Computed values

r2SCAN run on NdNiSb2 (space group P4/nmm) finished: volume = 24 Å^3/atom
r2SCAN run on Ir12FeMn3 (space group P4/mmm, No. 123) finished: elastic constant C11 = 438 GPa, elastic constant C12 = 222 GPa, elastic constant C13 = 214 GPa, elastic constant C33 = 439 GPa, elastic constant C44 = 208 GPa, elastic constant C66 = 219 GPa
r2SCAN run on Ga6RuLa2 (space group Fm-3m, No. 225) finished: Vzz(La) = 0.00 ×10²¹ V/m², Vzz(Ru) = 0.00 ×10²¹ V/m², Vzz(Ga) = -2.31 ×10²¹ V/m², EFG asymmetry parameter η at the Ga site = 0.00, absolute value of eQV_zz/h at the gallium nucleus = 9.56 MHz, highest Ga NQR frequency = 4.78 MHz
r2SCAN+rVV10 run on Sr3BiS4 (space group I4/mmm) finished: volume = 27 Å^3/atom
r2SCAN run on Al2AgFe (space group P4/mmm, No. 123) finished: magnetic moment per atom = 0.0 μB per atom
r2SCAN run on IrNi2Co2 (space group C2/m, No. 12) finished: Co 3d contribution to N(EF) in states per eV per Co atom = 0.95, Ni 3d contribution to N(EF) in states per eV per Ni atom = 0.64, Ir 5d contribution to N(EF) in states per eV per Ir atom = 0.48
r2SCAN+rVV10 run on MgKAs (space group P4/nmm, No. 129) finished: electron effective mass for density of states calculations = 0.18 m_0, electron effective density of states (Nc) at 300 K = 1.9e+18 cm^-3, spacing of the two lowest CBs = 0.52 eV, mh = 0.81 m_0, mh* (DOS) = 3.1 m_0, effective density of states for holes at T = 300 K = 1.3e+20 cm^-3
HSE06 run on TiCsI2Cl (space group Cmcm, No. 63) finished: maximum magnitude of the atomic-sphere moment μ(Ti) = 1.48 μ_B
r2SCAN run on Ba8RhPt2Sb (space group P2/m) finished: mean atoms-in-molecules (AIM) basin volume for Ba = 42.4 Å3, mean atoms-in-molecules (AIM) basin volume for Rh = 45.7 Å3, mean atoms-in-molecules (AIM) basin volume for Pt = 52.2 Å3, mean atoms-in-molecules (AIM) basin volume for Sb = 66.7 Å3
r2SCAN+rVV10 run on Rb7H5Se (space group Cmcm, No. 63) finished: energy spacing of the two uppermost valence bands = 0.00 eV
r2SCAN+U run on Ca2ZrVO6 (space group C2/m) finished: electron eff. mass (3° off the (100) normal) = 0.82 m_0, electron effective mass along the b axis = 1.6 m_0, electron effective mass along a direction 3° from [001] = 1.6 m_0
r2SCAN+rVV10 run on TiRb2TeSe2 (space group C2/m, No. 12) finished: ⟨q_Bader⟩(Rb) = 0.81 e, ⟨q_Bader⟩(Ti) = 1.62 e, ⟨q_Bader⟩(Te) = -1.04 e, ⟨q_Bader⟩(Se) = -1.10 e